## ZrAuCu₂ (space group Pmm2)
MS2 results
enthalpy of formation: -0.21 eV per atom

## RbZnLuBr₆ (space group P312)
DFT (r2SCAN) results
lowest optical phonon frequency at Γ (imaginary shown as negative): 39.43 cm⁻¹
average ε∞: 2.972
isotropically averaged refractive index n(λ → ∞): 1.724
ne − no: -0.144

## fluorite-type SrCl₂ (space group Fm3̄m), -4.5% equibiaxial strain in (001)
GW (G₀W₀@PBE) results
computed E_gap: 7.42 eV
expt.: unstrained SrCl2 (Fm-3m): band gap = 7.5 eV

## Na₂GeN₂ (space group I4/mmm)
PET-OMat-S (machine-learned potential) results
enthalpy of formation: 0.07 eV per atom

## SbS₂ (space group C2/m), +0.5% equibiaxial strain in (001)
rVV10 results
volume per atom: 24.5 A^3/atom

## PbMg₂CdZn₂Se₆ (space group Cm)
DFT-PBEsol results
G_Hill: 14.00 GPa
Hill Young's modulus EH: 37.87 GPa
highest Γ-point phonon frequency of the simulation cell: 306.1 cm⁻¹
ν_VRH: 0.353
longitudinal wave velocity of the polycrystalline aggregate: 3.433 km s⁻¹
transverse elastic wave velocity in the polycrystal: 1.637 km s⁻¹

## ordered Ga₀.₅Al₀.₅BP₂ (space group Pm), -1.6% equibiaxial strain in (100)
DFT (LDA) results
ΔE vs. the undeformed cell: 7.121 meV atom⁻¹
average in-plane stress (tensile positive): -4.731 GPa

## rock-salt CaO (space group Fm3̄m), uniaxially strained by -1.6% along [110]
DFT-PBEsol results
computed E_gap: 3.47 eV
expt.: unstrained CaO (Fm-3m): band gap = 6.9 eV (direct, from optical data)

## MgZn₂Se₂Te (space group Cm)
WC results
volume per atom: 26.3 A^3/atom

## BeTlAlSe₄ (space group I4̄)
DFT-PBEsol results
elastic stiffness constant C13: 34.21 GPa
elastic stiffness constant C33: 61.44 GPa
elastic stiffness constant C44: 33.05 GPa
ν_VRH: 0.267
longitudinal wave velocity of the polycrystalline aggregate: 3.625 km s⁻¹
transverse elastic wave velocity in the polycrystal: 2.043 km s⁻¹

## TiS (space group P63/mmc)
hybrid DFT (HSE06) results
remark: without LO-TO splitting
highest Γ-point phonon frequency: 355 cm⁻¹

## ZnAgIn2Al6 (space group Amm2)
hybrid DFT (HSE06) results
volume per atom: 19.7 A^3/atom

## ordered PbS₀.₂₅Se₀.₅Te₀.₂₅ (space group Cmmm)
mBJ results
remark: doubtful
hole effective mass (harmonic mean over directions): 0.162 m₀

## KSeO₂H (space group P2₁/m)
SevenNet-0 (machine-learned potential) results
remark: without LO-TO splitting
highest Γ-point phonon frequency: 1941 cm⁻¹

## AgAlS₂ (space group P3m1), -3% equibiaxial strain in (0001)
PET-MAD-S 1.6 (machine-learned potential) results
ΔE vs. the undeformed cell: 17.52 meV atom⁻¹
average in-plane stress (tensile positive): -5.423 GPa

## Ti2VSi2 (space group P4/mbm), -0.5% uniaxial strain along [110]
DFT-PBEsol results
lowest optical phonon frequency at Γ (imaginary shown as negative): 139.7 cm⁻¹